First-principles data

At the DFT (PBE) level, the (010) surface plane of Nb₂AsP (Pc, No. 7) (4.8 Å thick) shows an electron work function of 4.62 eV.